Calculated properties

Compound & Space group & Case & Theory & Result & observed \\
\hline
SrSn$_3$Sb$_4$ & Pnma & - & r²SCAN+rVV10 & volume 32.1 Å³ per atom & - \\
(11$\bar{1}$) Th$_5$Rh$_2$ surface & C2/c & - & DFT (r2SCAN) & work function 3.23 eV & - \\
Zn$_2$Ga$_2$O$_5$ & P6$_3$/mmc & - & DFT (r2SCAN) & bulk modulus 184 GPa & - \\
Ba6Ru3O12Cl2 & P-3m1 & (11-20) surface & RPBE & adsorption energy of H by RPBE -1.02 eV; adsorption energy of CH3 by RPBE 0.23 eV; adsorption energy of H less that of CH3 by RPBE -1.25 eV & - \\
(10$\bar{1}$4) Ce$_2$FeRu$_3$ surface & R$\bar{3}$m & - & r²SCAN+rVV10 & surface energy 1.98 J/m² & - \\
Sc$_4$HgS$_2$ & Cmcm & - & r²SCAN+rVV10 & bulk modulus 94 GPa & - \\
Cu$_5$Al$_5$Pb$_2$ & Cmmm & - & DFT (r2SCAN) & shear modulus 31 GPa; Young's modulus 83 GPa & - \\
3R-AgNiO$_2$ & - & - & DFT (r2SCAN) & formation energy -0.80 eV per atom & - \\
In3GaSb4 & P-43m & interstitial N & the study of a defect (r²SCAN+rVV10, against HSE06's band edges) & defect's formation energy in mid-gap, under the growth that favours it 3.64 eV; interstitial's formation energy in mid-gap, from its element 2.61 eV & - \\
ZnInPSe & R3m & - & the study of doping limits (r²SCAN+rVV10, against HSE06's band edges) & n-type doping limit below the conduction-band bottom 0.26 eV; p-type doping limit above the valence-band top 0.38 eV & - \\
ZrCoSi & Pnma & - & DFT (r2SCAN) & density 6.68 g/cm³; cohesive energy 5.84 eV/atom; states at Fermi level 0.448 per eV per atom & - \\
Ba$_2$Bi$_3$ & Immm & - & r²SCAN+rVV10 & formation energy -0.95 eV per atom & - \\
Al$_{10}$Si$_2$O$_{19}$ & Pm & - & DFT (r2SCAN) & magnetic moment 0.00 μB per atom & - \\
CaMg$_{11}$Zn$_{12}$Se$_{24}$ & Pm & - & HSEsol & magnetic moment 0.00 μB per atom & - \\
Pd$_5$Al$_3$ & I4/mmm & - & DFT (r2SCAN) & density 8.87 g/cm³; energy above competing phases 61 meV/atom; cohesive energy 4.70 eV/atom; states at Fermi level 0.34 per eV per atom & Pd5Al3 (Pbam): density 9.073 g/cm³ (X-ray) \\
Ag$_2$MgGeSe$_4$ & I$\bar{4}$ & - & hybrid DFT (HSE06) & theoretical least direct gap 1.60 eV; density 5.01 g/cm³; energy above competing phases -5 meV/atom & - \\